DFT results

Compound	Symmetry	Method	ρ [g/cm^3]	avg. NN distance r_NN [angstrom]	Cell parameter a [angstrom]	Unit cell dimension b [angstrom]	Unit-cell edge length c [angstrom]	Mean bond length between the Hg site and its 4 nearest neighbours [angstrom]
orthorhombic ordered Mg0.5Hg0.5Se0.5Te0.5	Pmm2	DFT-PBEsol	5.855	2.661	4.448	4.475	6.148	2.744